Within r2SCAN on r2SCAN+rVV10 geometries, a surface Cu atom (bonded to 9 Cu, and to S of the adsorbate; level with the adsorbate-free surface's top heavy atom; one of 3 alike) beside adsorbed atomic S on uncovered (111) face of copper (adsorbed at a surface density of 1.14 × 10¹⁴ per cm²) is found to have an atoms-in-molecules (AIM) charge on Cu in the ground state of 0.13 e and a net Bader charge of the core-ionized copper atom, core-hole charge included of 0.62 e.